First-principles data

According to HSE06 hybrid DFT, Au on Si's site in zinc-blende GeSi in F-43m (ordered model, charge +1) (remark: rough, as its electronic state depends on the k-points; rough, as an atom is too loosely held to be harmonic; the force constants are rough) has an on-site force constant of Au along the softest direction of 6.6 eV/Å², an on-site force constant of Au along the intermediate principal axis of 6.6 eV/Å² and an on-site force constant of Au along the stiffest direction of 11.9 eV/Å².